First-principles data

r2SCAN+rVV10 gives an unsupported (110) nanosheet comprising 6 cationic layers of t-HfO$_2$ (P42/nmc) (indices for (a, b, c) = (3.6, 3.6, 5.2) Å, substitutional NH on O sites, 1 per 26 Å² on each side) (remark: not checked against measurements; the film left that phase as it relaxed, and what it became depends on the search) an effective coordination number in cation layer 1 (counted from the surface, mean of both faces) of 4.9, an effective coordination number in cation layer 2 (counted from the surface, mean of both faces) of 6.3 and an effective coordination number in cation layer 3 (counted from the surface, mean of both faces) of 6.6.
r2SCAN+rVV10 predicts that a freestanding (011)-oriented Hf$_{0.5}$Zr$_{0.5}$O$_2$ thin film 12 cation layers thick, cut from the ferroelectric orthorhombic Pca2_1 phase (polar axis: c, ordering: alternate Hf and Zr planes, adsorbates per 37 Å²: 1 OH⁻ on positive face, 1 H⁺ on negative face) (remark: not checked against measurements) has an effective coordination number in cation layer 1 (counted from the polarization's positive face) of 5.6, an effective coordination number in cation layer 2 (counted from the polarization's positive face) of 6.5, an effective coordination number in cation layer 3 (counted from the polarization's positive face) of 6.8, an effective coordination number in cation layer 4 (counted from the polarization's positive face) of 6.7, an effective coordination number in cation layer 5 (counted from the polarization's positive face) of 6.8 and an effective coordination number in cation layer 6 (counted from the polarization's positive face) of 6.8.